Simulation summary

According to r²SCAN+rVV10, CsCrP2O2Se5 in P1 has a mean Cr spin magnetic moment including the spin polarization it induces of 3 Bohr magnetons.

According to r2SCAN meta-GGA, BaFeN3 in Cmcm has a mean Fe spin magnetic moment including the spin polarization it induces of 2.3 Bohr magnetons.